DFT results

compound & space group & system & functional & surface energy γ [J m-2] \\
\hline
cubic TiNbVIr & #216 & (110) surface plane, 13.1 Å thick & PBEsol & 2.67 \\